Calculated properties

Formula	Space group	Method	Formation energy per atom [eV per atom]
BaCu$_{2}$O$_{4}$	Cmmm	r²SCAN	-1.40